Zn15NiO16 (Cm)
functional: r2SCANh
remark: the magnetic order is undecided
maximum magnetic moment on an individual atom: 1.66 μB
saturation magnetization: 0.06 T
lowest energy among non-FM spin configurations, referenced to FM: 0.0 meV per magnetic atom

Y4Ga2O (P21/m)
functional: r²SCAN
remark: the magnetic order is undecided
maximum magnetic moment on an individual atom: 0.06 μB
saturation magnetization: 0.02 T
magnitude of the spin polarization at the Fermi level: 24 %

La2MnTiO6 (P21/c)
functional: r²SCAN
maximum magnetic moment on an individual atom: 4.09 μB
saturation magnetization: 0.00 T
lowest energy among non-FM spin configurations, referenced to FM: -9 meV per magnetic atom

Tb3Al (Pm-3m)
functional: r²SCAN
remark: 4f moments left out; the magnetic order is undecided
maximum magnetic moment on an individual atom: 0.17 μB
saturation magnetization: 0.08 T
magnitude of the spin polarization at the Fermi level: 6 %
lowest energy among non-FM spin configurations, referenced to FM: 2 meV per magnetic atom

Sr3IrO6 (P21/c)
functional: r²SCAN
maximum magnetic moment on an individual atom: 1.19 μB
saturation magnetization: 0.00 T
lowest energy among non-FM spin configurations, referenced to FM: -28 meV per magnetic atom

Fe2Pt3 (Fdd2)
functional: r²SCAN
maximum magnetic moment on an individual atom: 3.36 μB
saturation magnetization: 1.24 T
magnitude of the spin polarization at the Fermi level: 51 %
lowest energy among non-FM spin configurations, referenced to FM: 47 meV per magnetic atom

Fe3Co7 (P4/mmm)
functional: r²SCAN
maximum magnetic moment on an individual atom: 2.99 μB
saturation magnetization: 2.25 T
magnitude of the spin polarization at the Fermi level: 66 %
lowest energy among non-FM spin configurations, referenced to FM: 137 meV per magnetic atom
experiment: Fe3Co7 (Im-3m): saturation magnetisation = 1.933 T (298 K)

Hf2OsIr (Fm-3m)
functional: r2SCAN+rVV10
maximum magnetic moment on an individual atom: 0.34 μB
saturation magnetization: 0.09 T
magnitude of the spin polarization at the Fermi level: 20 %
lowest energy among non-FM spin configurations, referenced to FM: 5 meV per magnetic atom